First-principles data

HSE run on LuAsO4 (I4_1/amd) finished: computed band gap = 5.83 eV
DFT-LDA run on stannite Cu2HgSnSe4 (I-42m), +1.5% shear strain between [001] and [110] finished: computed band gap = 0.00 eV [lab value: unstrained Cu2HgSnSe4 (tetragonal, I-42m): band gap 0.17 eV]
PBE0 run on half-Heusler TiIrAs (F-43m) finished: computed band gap = 2.24 eV
ωB97X run on AuInS2 (R-3m), -1% uniaxial strain along [0001] finished: computed band gap = 6.31 eV
GGA-PBEsol run on Pt3Ge2 (P-3m1), on the lattice of Rh3Ge2 finished: computed band gap = 0.00 eV
B1WC run on LiS (P-1) finished: computed band gap = 2.73 eV
r2SCAN+rVV10 run on ordered GeS0.25Se0.25Te0.5 (R-3m) finished: computed band gap = 0.20 eV
HSE run on TaW2ReP4 (P-6m2) finished: computed band gap = 0.00 eV
GGA-PBEsol run on ordered Ge0.25Si0.75O2 (P2/m) finished: computed band gap = 3.84 eV
GGA-PBEsol run on K6H4IBr (C2/m) finished: computed band gap = 3.52 eV
AM05 run on Ni3N (P6322) finished: computed band gap = 0.00 eV
GW (G0W0@r2SCAN) run on ordered Mg0.5Cd0.25Hg0.25S0.25Se0.75 (Amm2) finished: computed band gap = 2.12 eV